DFT results

Li replacing Cd at the I_2 fault, (0001) plane, in CdSe (P6₃mc, #186) (charge -1) was studied in r2SCAN (VASP), where its Bader charge of Li (on the site nearest the fault plane) equals 0.9 e, its shortest Li-Se distance (on the site nearest the fault plane) equals 2.539 Å, its displacement of Li off its site (on the site nearest the fault plane) equals 0.02 Å, its Bader charge of Li (far from the fault) equals 0.9 e, its shortest Li-Se distance (far from the fault) equals 2.540 Å and its displacement of Li off its site (far from the fault) equals 0.03 Å.

Within DD-PBE0, an O vacancy with one H inside, in amorphous InGaSnZnO of composition In:Ga:Sn:Zn = 2:1:1:2 (mean over sites, Fermi level at the conduction band minimum, against ½O2 and ½H2) (remark: a learned potential made the glass; not checked against measurements) is found to have a formation energy (charge +1) of 3.31 eV.

The reaction HI(g) → I(surface) + 1/2 H2(g) on I-covered Ge(100) at 4.7 I atoms/nm², starting from the clean p(2×2) buckled-dimer surface (1.28 nm² cell) was studied in r2SCAN+rVV10 (remark: this method missed its lab check on metals), where its mean reaction energy (from zero up to this coverage) equals -1.60 eV.

Within r²SCAN, a Cl interstitial defect in Al₃Nb (I4/mmm, #139) (another low site, Cl next to 5 Al and 1 Nb, host Al displaced off the lattice sites, 1.43 Å from the nearest ideal Al site) is found to have a shortest Cl-Al distance of 2.15 Å and a shortest Cl-Nb distance of 2.33 Å.

N on O's site next to Sc on Hf's site in HfO2 (Pca21) (charge +1, at a 3-fold site of O, C1 symmetry) was studied in PBEsol at r2SCAN's lattice, where its bond length N-O (at the defect) equals 1.391 Å.

A Ti dopant on a Ga site adjacent to a F dopant on an O site in β-Ga₂O₃ (C2/m, #12) (charge +1, spin 1/2, on the O site with 3 Ga at a mean 1.91 Å and the Ga site with 6 O at a mean 2.00 Å, about C1 symmetry, nucleus: Ti with 5 O at 1.95 to 2.14 Å and 1 F at 2.14 Å, part of the defect and with the most spin) was studied in PBEsol on HSE06 geometries (remark: not checked against measurements), where its quadrupole coupling eQVzz/h of ⁴⁷Ti equals -26.5 MHz.

the third transition state in the aqueous oxidation of the Si-H bond of SiF3-H by peracetic acid with HF (3 further explicit waters, etchant at 1 mol/L, its parts already together, multistep oxidation; at this point: H-O forms, Si-H breaks and O-O breaks) was studied in B3LYP-D4/C-PCM, where its Si-H distance (bond to the leaving group) equals 1.540 Å and its magnitude of the imaginary frequency equals 545 cm-1.

the cyclo[C(CH₂)CHCCHCH]* → cyclo[C(CH₂)CCCHCH]* + H* step on D0₂₃-ZrAl₃(110) (Al termination) was studied in RPBE//rev-vdW-DF2, where its activation barrier from the adsorbed reactant equals 0.90 eV.

Within PBEsol on HSE06 geometries, a Se dopant on an O site in monoclinic O₂Zr (P2₁/c, #14) (charge +1, spin 1/2, on the O site with 3 Zr at a mean 2.09 Å, about C1 symmetry, nucleus: Zr with 6 O at 2.03 to 2.25 Å and 1 Se at 2.95 Å, 2.95 Å from the atom with the most spin) (remark: this charge is never the stable one) is found to have a quadrupole coupling eQVzz/h of ⁹¹Zr of -45.2 MHz and a net spin on the atom (in its Voronoi cell) of 0.029 electrons.

Within HSE, vanadium (V, which isn't a vacancy) on Ti's site in anatase TiO2 (I41/amd) (net spin 1 μB at charge 0 and 2 μB at charge -1) (remark: such barriers missed their lab check, and real ones can be far lower) is found to have a classical capture barrier from the configuration-coordinate curves (electron capture at charge 0) of 0.02 eV and a Marcus capture barrier (electron capture at charge 0) of 0.02 eV.

t-phase Hf₀.₅Zr₀.₅O₂ (space group P42/nmc) with 12.5 cation% Y and 6.25 cation% Mo (stress-free, one quasi-random Hf13Zr13Y4Mo2O64 cell) was studied in r2SCAN+rVV10 (remark: not checked against measurements; the tetragonal cell is distorted, and is tetragonal only on average), where its mean optical permittivity equals 4.95.

Within GGA-PBEsol, Ru transport along the coincidence interface of Cu(111) with TaN(0001) of WC type, Ta-terminated (matched at 4:3 surface cells, rotated by 30°, TaN strained by -0.6% and -0.6%) (remark: the same calculation in r2SCAN missed its lab check; an idealized interface) is found to have an energy of the substitutional Ru above the most stable state of Ru there of 0.00 eV.

Within LAK on r2SCAN+rVV10 geometries, γ-InSe (R3m) with 3.12 at.% of the In sublattice occupied by Sn (5.3×10^20 cm^-3) (bulk layered crystal, periodic array of neutral dopants, site beside 3 Se and 1 In (in its layer's upper half, along z), at the undoped r2SCAN+rVV10 lattice, site symmetry m, no spin-orbit coupling) (remark: not checked against measurements; another form is close in energy, and other methods may prefer it) is found to have a magnetic moment per dopant of 1 μB, a magnetic moment on Sn of 0.10 μB and a magnetic moment on Sn's neighbors of 0.37 μB.

Within LDA, polar o-ZrO₂ co-doped with cation-site Al (3.12%) and anion-site H (1.56%) (stress-free, one quasi-random Zr31AlO63H cell, uniform polarization reversal with the polar and spacer layers swapping roles) (remark: the same calculation in r2SCAN+rVV10 missed its lab check; real films switch at far lower fields) is found to have an intrinsic coercive field from the path's steepest slope (forward) of 9.8 MV/cm and an intrinsic coercive field from the path's steepest slope (backward) of 7.9 MV/cm.

An Y dopant on a Cd site in CdTe (in its lowest form at each charge) was studied in HSE (remark: not checked against measurements), where its change in formation energy at a hydrostatic volume change of -1.5% (charge +1, Fermi level at the valence band top) equals 73 meV, its change in formation energy at a hydrostatic volume change of +1.5% (charge +1, Fermi level at the valence band top) equals -70 meV, its change in formation energy at -2% biaxial strain in the (001) plane (charge +1, Fermi level at the valence band top) equals 116 meV, its change in formation energy at +2% biaxial strain in the (001) plane (charge +1, Fermi level at the valence band top) equals 19 meV, its change in formation energy at -1% strain under uniaxial stress along [110] (charge +1, Fermi level at the valence band top) equals 55 meV and its change in formation energy at +1% strain under uniaxial stress along [110] (charge +1, Fermi level at the valence band top) equals 6 meV.

An O atom (bonded to 4 In; 2.82 Å from the defect) at an O vacancy holding two H (charge +2; as one H on metal and a hydroxyl; the missing O was bonded to 4 In; nearest metals In at 2.2 Å, In at 2.2 Å, In at 2.2 Å, In at 2.7 Å and In at 3.8 Å) in indium gallium oxide (amorphous, 3 In per 1 Ga) was studied in r²SCAN (remark: not checked against measurements; a learned potential made the glass; without the cell's charged background, about 0.2 eV higher per unit of positive charge; with the core hole its sign may differ), where its initial-state O 1s binding-energy shift (relative to its element's mean in the defect-free film) equals 0.46 eV and its initial-state O 1s binding-energy shift (relative to the same atom without the defect) equals 0.33 eV.

An Au dopant on a Li site in ferroelectric LiNbO₃ (R3c, #161) was studied in r²SCAN, where its Bader charge of the Au atom (defect charge +4) equals 1.72 e, its Bader charge of the Au atom (defect charge +2) equals 1.23 e and its Bader charge of the Au atom (defect charge 0) equals 0.54 e.

Within optB88-vdW//rev-vdW-DF2, the reaction RhO(MeCp)* → Rh(MeCp)* + O* on Rh(100) (remark: this method puts whole depositions too far uphill; a bond is so stretched that an adsorbate may be little more than its pieces; a ligand is bound by another atom than usual; an adsorbate's ring lies on the surface, and has nearly left its metal) is found to have a reaction energy (each species adsorbed separately) of -0.22 eV.

The band of the O-H stretch of weakly hydrogen-bonded OH bonded to Si (one mode per cell) at the reacting site before the step O-Ru(C5H5)(CO)2* + H2O → O-Ru(OH)(CO)2* + CpH (earlier: RuCpEt(CO)2 binds at O-H and loses Et as C2H6) on α-cristobalite SiO₂(101) with a single-silanol density of 4.9 nm⁻² (1.6 nm² cell) was studied in rev-vdW-DF2, where its mean length of the stretching bonds equals 0.971 Å.

Within rev-vdW-DF2, the band of the Si-B stretch of BH2 bonded to Si (one mode per cell) at the reacting site after the step BH3(g) → BH2* + H* (at the two atoms of one dimer (bare Si and bare Si)) on silicon (001) (clean, 2x1 reconstruction) (2.4 nm² cell) (remark: the product may have lower forms) is found to have a mean length of the stretching bonds of 1.948 Å.

Within ωB97M-V//r2SCAN+rVV10, the reaction In(dmae)3* → In vacancy + In(dmae)3(g) (dmae = 2-dimethylaminoethoxide) at a top In atom (originally bonded to 3 O and 3 F) on fluorinated bixbyite In₂O₃(111), F areal density 3.4 × 10¹⁴ cm⁻² (1.78 nm² cell) (remark: not checked against measurements; a state may be metastable; crowded by its periodic images) is found to have a desorption energy of the etch product of 6.85 eV.

Within HSE, a Na dopant on a Mg site adjacent to a B dopant on a Mg site in MgO (charge -1, spin 1/2, about Cs symmetry, nucleus: B with 3 O at 1.52 to 1.57 Å, 2 Mg at 2.53 Å and 1 Na at 2.56 Å, part of the defect and with the most spin) is found to have a quadrupole coupling eQVzz/h of ¹¹B of -1.39 MHz, a field-gradient asymmetry η of 0.59, a net spin on the atom (in its Voronoi cell) of 0.646 electrons, a net s spin on the atom (in its PAW sphere) of 0.125 electrons and a net p spin on the atom (in its PAW sphere) of 0.271 electrons.

HiPr-amd adsorbed on Al-terminated NiAl(100) (HiPr-amd: N,N'-diisopropylacetamidine) was studied in optB88-vdW//rev-vdW-DF2 (remark: the same calculation in rev-vdW-DF2 missed its lab check), where its adsorption energy (negative if bound) equals -2.90 eV and its formation energy (against CH4(g), NH3(g) and H2(g)) equals 3.73 eV.

Within LAK on r2SCAN geometries, an O atom (bonded to 3 Ga; 2.81 Å from the defect) at an O vacancy holding two H (charge 0; as two H on metals; the missing O was bonded to 1 Ga and 3 Zn; nearest metals Zn at 1.7 Å, Zn at 2.0 Å, Ga at 2.3 Å, Zn at 2.9 Å and Ga at 3.2 Å) in a-In–Ga–Zn–O with cation ratio In:Ga:Zn = 1:3:2 (remark: such values missed their lab check; a learned potential made the glass; the sign means little, as η is near 1) is found to have a quadrupole coupling C_Q of ¹⁷O of -3.39 MHz.

the SiH₃Cl* → SiH₃* + Cl* step on Si-terminated Mo₃Si(110) at a N(CH₃)₂ precoverage of 3.7 nm⁻² (1.35 nm² cell) was studied in harmonic transition-state theory on rev-vdW-DF2 (remark: this method missed its lab check on clean surfaces' barriers; an adsorbed state may be short-lived; the layer rearranges into a higher form than its reference, and a lower one may exist; the search may have missed a lower arrangement of the layer), where its log10 of the forward rate constant in s⁻¹ (200 °C) equals 8.4, its log10 of the forward rate constant in s⁻¹ (300 °C) equals 9.2 and its log10 of the forward rate constant in s⁻¹ (400 °C) equals 9.7.

Within GGA-PBEsol, a 5-atom Sn cluster on bare RuO2(110) (lowest form found, unreacted with the surface) (remark: the same calculation in r2SCAN+rVV10 missed its lab check; the program warned about an electronic state; the slab's magnetism may be an artefact) is found to have a binding energy per atom against free atoms (positive if bound) of 4.05 eV.

Within ωB97M-V//ωB97X-D3(BJ), the homogeneous gas reaction in which Pt(CH₃)₂ oxidatively adds PH₃ to afford PtH(CH₃)₂(PH₂) is found to have a Eckart tunneling factor at the highest transition state (100 °C, triplet path) of 1, a Eckart tunneling factor at the highest transition state (200 °C, triplet path) of 1, a Eckart tunneling factor at the highest transition state (300 °C, triplet path) of 1 and a Eckart tunneling factor at the highest transition state (400 °C, triplet path) of 1.

The etch step COF2(g) → COF (on 1 Al and 1 O) + F (on 1 Al), with the surface's Al-Al, Al-O and Al-O parted (COF2 breaking its C-F bond) on α-Al₂O₃ (0001) surface without adsorbates (1.37 nm² cell) was studied in r2SCAN+rVV10, where its change in the cell's outward dipole (with the products adsorbed, from the surface before the step) equals -0.42 e Å.

Within LAK with a full core hole on r2SCAN geometries, an O atom (neighbours Ga at 1.82 Å (which has 4 O), Ga at 1.90 Å (5 O), Ga at 1.92 Å (5 O)) in indium gallium oxide (amorphous, 1 In per 5 Ga) (defect-free, quenched sample 8, 1 eV broadening, energy scale calibrated to ZnO's measured peak) (remark: not checked against measurements; a learned potential made the glass) is found to have a peak cross-section of the O K-edge absorption (1st of 2 peaks) of 0.86 Mb and a peak cross-section of the O K-edge absorption (2nd of 2 peaks) of 1.24 Mb.

Within rev-vdW-DF2, an ordered monolayer of the thiol C8H18S (R-SH → RS* + ½ H2, R = octyl) on clean β-Mo₂N(001) (3.69 molecules per nm², 2 per cell) (remark: this kind of calculation missed its lab check; r2SCAN+rVV10's magnetism here may be an artefact) is found to have a monolayer thickness (from the uncoated surface's top atom to the molecules', not counting H) of 8.6 Å.

An O atom (bonded to 2 Ga and 1 Zn; to 3 Ga and 1 Zn without the defect; 1.33 Å from the defect) at an O vacancy (charge +2; the missing O was bonded to 3 Ga and 1 Zn; nearest metals Ga at 1.9 Å, Ga at 2.3 Å, Zn at 2.5 Å, Ga at 2.8 Å and Ga at 3.0 Å) in amorphous Ga-Zn oxide (Ga:Zn = 5:1) was studied in r²SCAN (remark: such values missed their lab check; a learned potential made the glass; includes a lasting rearrangement of the glass), where its quadrupole coupling C_Q of ¹⁷O equals 4.89 MHz and its field-gradient asymmetry η equals 0.87.

Within rev-vdW-DF2, gaseous Bi(C7H14NS2)3 (C7H14NS2 has SMILES CCCCN(CC)C(=S)[S-]) (from the crystal with space group P-1, 2 formula units per primitive cell) is found to have a lowest harmonic wavenumber of 9 cm-1.